Computed values

| Compound | Space group | Case | Theory | Result |
|---|---|---|---|---|
| Co6CrSi2Ti3 | P3m1 | j: 0.48, double counting: fixed, bands: pbesol, kelvin: 600 | PBEsol+DMFT at 600 K with J = 0.48 eV and a fixed double counting, paramagnetic | paramagnet's gap by DMFT 0.0 eV; paramagnet's largest lasting local moment along one axis by DMFT 1.64 μB; largest instantaneous local moment along one axis by DMFT 2.47 μB |
| Co9Lu4MnSi2Zr2 | P-3m1 | double counting: fixed, bands: pbesol, kelvin: 600 | PBEsol+DMFT at 600 K with a fixed double counting, paramagnetic | paramagnet's gap by DMFT 0.0 eV; mass enhancement by DMFT 1.61; electronic heat capacity coefficient γ by DMFT, per formula unit 70.0 mJ/(mol K²); lasting local moment by DMFT 1.48 μB; instantaneous local moment by DMFT 2.49 μB |